compound, system, method, remark, result
amorphous Y2Si2O7 network, one He atom, transition-state theory on r²SCAN on r²SCAN+rVV10 geometries, not checked against measurements; a learned potential made the glass; uncertain by an order of magnitude or more; a real film may be far more permeable, "log10 permeability in mol/(m s Pa) at 25 °C (dilute-gas limit, median of 5 cells) -35.7; log10 permeability in mol/(m s Pa) at 200 °C (dilute-gas limit, median of 5 cells) -27.5; log10 permeability in mol/(m s Pa) at 400 °C (dilute-gas limit, median of 5 cells) -23.4; log10 permeability in mol/(m s Pa) at 900 °C (dilute-gas limit, median of 5 cells) -19.2"
amorphous La2Si2O7 network, "one Ne atom, at one cell's bottleneck, in a ring of 3 La, 2 Si and 5 O atoms, centred 1.39 Å from the nearest atom of the undisturbed glass, closest contact Ne to O 2.40 Å", transition-state theory on r²SCAN+rVV10, "not checked against measurements; a learned potential made the glass; bonds of the glass change; the energy may include a settling of the glass; the top is approximate, as no saddle converged; uncertain by an order of magnitude or more; a real film may be far more permeable", "log₁₀[P/(mol m⁻¹ s⁻¹ Pa⁻¹)] (that cell, dilute gas, 25 °C) -39.9; log₁₀[P/(mol m⁻¹ s⁻¹ Pa⁻¹)] (that cell, dilute gas, 200 °C) -30.1; log₁₀[P/(mol m⁻¹ s⁻¹ Pa⁻¹)] (that cell, dilute gas, 400 °C) -25.2; log₁₀[P/(mol m⁻¹ s⁻¹ Pa⁻¹)] (that cell, dilute gas, 900 °C) -20.2"
amorphous GeSe2 network, one NH3 molecule, transition-state theory on r²SCAN+rVV10, "not checked against measurements; a learned potential made the glass; may hold only below about 10^2 Pa; uncertain by an order of magnitude or more; a real film may be far more permeable; in some cells a lower path may be missing, or the top is approximate, as no saddle converged, or one of the path's saddles is unconfirmed, so the barrier may be too low", "log10 permeability in mol/(m s Pa) at 25 °C (dilute-gas limit, median of 5 cells) -20.3"
"a-SiOₓ (x = 1.75, Si40O70 model)", "one triplet O2 molecule, at one cell's bottleneck, in a ring of 8 Si and 8 O atoms, centred 2.3 Å from the nearest atom of the undisturbed glass, closest contact O to O 2.65 Å", transition-state theory on r²SCAN+rVV10, not checked against measurements; the glass is a bond-switching model; the search can miss sites where the gas takes an electron or reacts; uncertain by an order of magnitude or more; a real film may be far more permeable, "log₁₀[P/(mol m⁻¹ s⁻¹ Pa⁻¹)] (that cell, dilute gas, 200 °C) -16.2; log₁₀[P/(mol m⁻¹ s⁻¹ Pa⁻¹)] (that cell, dilute gas, 400 °C) -15.7; log₁₀[P/(mol m⁻¹ s⁻¹ Pa⁻¹)] (that cell, dilute gas, 900 °C) -15.1"
amorphous SnO2, "one Ar atom, at one cell's bottleneck, in a ring of 5 Sn and 5 O atoms, centred 1.63 Å from the nearest atom of the undisturbed glass, closest contact Ar to O 2.40 Å", transition-state theory on r²SCAN+rVV10, not checked against measurements; a learned potential made the glass; bonds of the glass change; uncertain by an order of magnitude or more; a real film may be far more permeable, "log₁₀[P/(mol m⁻¹ s⁻¹ Pa⁻¹)] (that cell, dilute gas, 25 °C) -88.5; log₁₀[P/(mol m⁻¹ s⁻¹ Pa⁻¹)] (that cell, dilute gas, 200 °C) -61.1; log₁₀[P/(mol m⁻¹ s⁻¹ Pa⁻¹)] (that cell, dilute gas, 400 °C) -47.2"
amorphous GeO2 network, "one H2O molecule, at the migration bottleneck of one glass model, centred 2.43 Å from the nearest atom before gas insertion, tightest contact 1.84 Å from guest H to host O", transition-state theory on r²SCAN+rVV10, not checked against measurements; a learned potential made the glass; may hold only below about 10^-1 Pa; the gas only turns or shifts at the saddle; a lower path may be missing; uncertain by an order of magnitude or more; a real film may be far more permeable, "log₁₀[P/(mol m⁻¹ s⁻¹ Pa⁻¹)] (that cell, dilute gas, 25 °C) -15.6"
"a-SiOₓ (x = 1.5, Si44O66 model)", one NH3 molecule, transition-state theory on rev-vdW-DF2 on r²SCAN+rVV10 geometries, "not checked against measurements; the glass is a bond-switching model; may hold only below about 10^3 Pa; for the intact gas, which may also react with the glass; uncertain by an order of magnitude or more; a real film may be far more permeable; in some cells a lower path may be missing, or the gas only turns or shifts at the saddle, or one of the path's saddles is unconfirmed, so the barrier may be too low", "log10 permeability in mol/(m s Pa) at 25 °C (dilute-gas limit, median of 5 cells) -29.5"
Si30B8O72 model of borosilicate glass with four B for every 15 Si, "one NH3 molecule, at one cell's bottleneck, in a ring of 7 Si and 7 O atoms, centred 1.85 Å from the nearest atom of the undisturbed glass, closest contact H to O 2.01 Å", transition-state theory on r²SCAN+rVV10, not checked against measurements; the glass is a bond-switching model; a lower path may be missing; uncertain by an order of magnitude or more; a real film may be far more permeable, "log₁₀[P/(mol m⁻¹ s⁻¹ Pa⁻¹)] (that cell, dilute gas, 200 °C) -22.6; log₁₀[P/(mol m⁻¹ s⁻¹ Pa⁻¹)] (that cell, dilute gas, 400 °C) -20.5; log₁₀[P/(mol m⁻¹ s⁻¹ Pa⁻¹)] (that cell, dilute gas, 900 °C) -18.2"
amorphous TiSi2O6, "one Cl2 molecule, at one cell's bottleneck, in a ring of 2 Ti, 4 Si and 6 O atoms, centred 2.27 Å from the nearest atom of the undisturbed glass, closest contact Cl to O 2.69 Å", transition-state theory on r²SCAN+rVV10, "not checked against measurements; a learned potential made the glass; bonds of the glass change; for the intact gas, which may also react with the glass; uncertain by an order of magnitude or more; a real film may be far more permeable", "log₁₀[P/(mol m⁻¹ s⁻¹ Pa⁻¹)] (that cell, dilute gas, 200 °C) -32.0; log₁₀[P/(mol m⁻¹ s⁻¹ Pa⁻¹)] (that cell, dilute gas, 400 °C) -27.3; log₁₀[P/(mol m⁻¹ s⁻¹ Pa⁻¹)] (that cell, dilute gas, 900 °C) -22.5"
amorphous LaAlO3, one Ne atom, transition-state theory on rev-vdW-DF2 on r²SCAN+rVV10 geometries, "not checked against measurements; a learned potential made the glass; uncertain by an order of magnitude or more; a real film may be far more permeable; in some cells the top is approximate, as no saddle converged", "log10 permeability in mol/(m s Pa) at 25 °C (dilute-gas limit, median of 5 cells) -47.4; log10 permeability in mol/(m s Pa) at 200 °C (dilute-gas limit, median of 5 cells) -35.1; log10 permeability in mol/(m s Pa) at 400 °C (dilute-gas limit, median of 5 cells) -28.8"
amorphous GeS2 network, one CO molecule, transition-state theory on r²SCAN+rVV10, "not checked against measurements; a learned potential made the glass; uncertain by an order of magnitude or more; a real film may be far more permeable; in some cells the barrier is only a lower bound for its path, or one of the path's saddles is unconfirmed, so the barrier may be too low", "log10 permeability in mol/(m s Pa) at 25 °C (dilute-gas limit, median of 5 cells) -23.6; log10 permeability in mol/(m s Pa) at 200 °C (dilute-gas limit, median of 5 cells) -20.4; log10 permeability in mol/(m s Pa) at 400 °C (dilute-gas limit, median of 5 cells) -18.6"
amorphous ZrSiO4 network, one H2O molecule, transition-state theory on PBE0-D3(BJ) on r²SCAN+rVV10 geometries, "not checked against measurements; a learned potential made the glass; may hold only below about 10^-7 Pa; for the intact gas, which may also react with the glass; uncertain by an order of magnitude or more; a real film may be far more permeable; in some cells one of the path's saddles is unconfirmed, so the barrier may be too low, or a lower path may be missing", "log10 permeability in mol/(m s Pa) at 25 °C (dilute-gas limit, median of 5 cells) -28.5"
amorphous ZrO2 network, "one triplet O2 molecule, at one cell's bottleneck, in a ring of 4 Zr and 4 O atoms, centred 1.43 Å from the nearest atom of the undisturbed glass, closest contact O to O 2.07 Å", transition-state theory on r²SCAN+rVV10, "not checked against measurements; a learned potential made the glass; the search can miss sites where the gas takes an electron or reacts; for the intact gas, which may also react with the glass; the gas is partly an ion, which semilocal DFT favours; some of the gas's spin passes to the glass; a lower path may be missing; uncertain by an order of magnitude or more; a real film may be far more permeable", "log₁₀[P/(mol m⁻¹ s⁻¹ Pa⁻¹)] (that cell, dilute gas, 25 °C) -78.8; log₁₀[P/(mol m⁻¹ s⁻¹ Pa⁻¹)] (that cell, dilute gas, 200 °C) -55.6; log₁₀[P/(mol m⁻¹ s⁻¹ Pa⁻¹)] (that cell, dilute gas, 400 °C) -43.9"
amorphous GeSe network, one Ar atom, transition-state theory on rev-vdW-DF2 on r²SCAN+rVV10 geometries, "not checked against measurements; a learned potential made the glass; uncertain by an order of magnitude or more; a real film may be far more permeable; in some cells the top is approximate, as no saddle converged, or what the saddle joins is unconfirmed, or the barrier is only a lower bound for its path, or a lower path may be missing", "log10 permeability in mol/(m s Pa) at 25 °C (dilute-gas limit, median of 5 cells) -38.2; log10 permeability in mol/(m s Pa) at 200 °C (dilute-gas limit, median of 5 cells) -29.2; log10 permeability in mol/(m s Pa) at 400 °C (dilute-gas limit, median of 5 cells) -24.6"
SiO2 glass of ordinary density modelled by the bond-switching method, one HF molecule, transition-state theory on rev-vdW-DF2 on r²SCAN+rVV10 geometries, not checked against measurements; the glass is a bond-switching model; uncertain by an order of magnitude or more; a real film may be far more permeable, "log10 permeability in mol/(m s Pa) at 200 °C (dilute-gas limit, median of 5 cells) -16.3; log10 permeability in mol/(m s Pa) at 400 °C (dilute-gas limit, median of 5 cells) -15.9; log10 permeability in mol/(m s Pa) at 900 °C (dilute-gas limit, median of 5 cells) -15.4"